r2SCAN+rVV10 gives LiV2O5F (space group Cm, No. 8) a total (electronic + ionic) dielectric constant of 34.7.

r2SCAN+rVV10 gives VO2F (space group Cc) a total (electronic + ionic) dielectric constant of 30.7.

r2SCAN+rVV10 gives rhenium ditelluride (space group F-43m, No. 216) a total (electronic + ionic) dielectric constant of 20.5.

r2SCAN meta-GGA predicts that ScSbO4 (space group P2/c, No. 13) has a total (electronic + ionic) dielectric constant of 14.3.

r2SCAN+rVV10 gives TlAgSe (space group F-43m, No. 216) a total (electronic + ionic) dielectric constant of 58.2.

As measured, HfS2 (P-3m1) has a static permittivity of 23.1 (in the basal plane, infrared reflectivity). r2SCAN+rVV10 gives hafnium disulfide (space group Pnma, No. 62) a total (electronic + ionic) dielectric constant of 25.8.

r2SCAN+D4 predicts that ZnGeP2S6 (space group R3, No. 146) has a total (electronic + ionic) dielectric constant of 13.5.

r2SCAN+rVV10 predicts that LiScSe2 (space group P3m1) has a total (electronic + ionic) dielectric constant of 13.7.

HSE06 hybrid DFT predicts that Mg2SnAs2 (space group P-3m1) has a total (electronic + ionic) dielectric constant of 159.8.

r2SCAN+rVV10 predicts that LiCaBi (space group Pnma) has a total (electronic + ionic) dielectric constant of 17.9.

Measurements on KTa0.5Nb0.5O3 (alloy) find a static permittivity of 290 (at 12.5 GHz, 350 nm film on R-plane sapphire, resonant cavity). DFT (PBEsol) gives ordered KTa0.5Nb0.5O3 (space group R3m, No. 160) a total (electronic + ionic) dielectric constant of 91.7.

r2SCAN+D4 predicts that LaO(IO3) (space group Cc) has a total (electronic + ionic) dielectric constant of 18.2.

DFT-LDA gives Mg2TaCu3P4 (space group P-42m, No. 111) a total (electronic + ionic) dielectric constant of 14.2.

r2SCAN meta-GGA predicts that hafnium molybdate (space group I-4m2, No. 119) has a total (electronic + ionic) dielectric constant of 12.9.

r2SCAN meta-GGA predicts that BaSi2B2O8 (space group P321) has a total (electronic + ionic) dielectric constant of 7.5.

r2SCAN meta-GGA predicts that ordered Na0.5Li0.5O (space group P6_3/mmc, No. 194) has a total (electronic + ionic) dielectric constant of 6.0.

r2SCAN+rVV10 gives Pb2ZrSn4F16 (space group C2/c) a total (electronic + ionic) dielectric constant of 27.2.

r2SCAN+rVV10 predicts that RbNaZnTe2 (space group C2/c, No. 15) has a total (electronic + ionic) dielectric constant of 9.4.

r2SCAN meta-GGA gives orthorhombic Nd2TiO5 a total (electronic + ionic) dielectric constant of 17.1.

r2SCAN meta-GGA gives SrHgTi2O6 (space group Pmc2_1, No. 26) a total (electronic + ionic) dielectric constant of 59.9.

r2SCAN+rVV10 gives CaIn2Te4 (space group I422, No. 97) a total (electronic + ionic) dielectric constant of 23.7.

r2SCAN meta-GGA gives NaLi2Cl3 (space group Cmc2_1, No. 36) a total (electronic + ionic) dielectric constant of 4.4.

r2SCAN meta-GGA gives AlSi2O4(PO4) (space group P1, No. 1) a total (electronic + ionic) dielectric constant of 4.0.

r2SCAN meta-GGA gives lithium indium tungstate (space group C2/c, No. 15) a total (electronic + ionic) dielectric constant of 14.7.

r2SCAN meta-GGA gives BaW2TeO9 (space group P2_1, No. 4) a total (electronic + ionic) dielectric constant of 19.1.

r2SCAN meta-GGA gives Li2ZnF4 (space group C2/m, No. 12) a total (electronic + ionic) dielectric constant of 6.6.

As measured, Bi2Se3 (R-3m) has a static permittivity of 113 (in the basal plane). r2SCAN+rVV10 gives orthorhombic bismuth selenide (space group Pnma, No. 62) a total (electronic + ionic) dielectric constant of 67.4.

r2SCAN meta-GGA predicts that Ruddlesden–Popper K2SrTa2O7 has a total (electronic + ionic) dielectric constant of 42.8.

r2SCAN meta-GGA predicts that CaFe2O4-type BaLa2O4 has a total (electronic + ionic) dielectric constant of 28.0.

r2SCAN+rVV10 predicts that Hg2GeSe4 (space group I-4) has a total (electronic + ionic) dielectric constant of 17.2.

r2SCAN meta-GGA gives ReSbO6 (space group R-3, No. 148) a total (electronic + ionic) dielectric constant of 31.5.

r2SCAN meta-GGA gives LiScS2 (space group I41/amd) a total (electronic + ionic) dielectric constant of 23.6.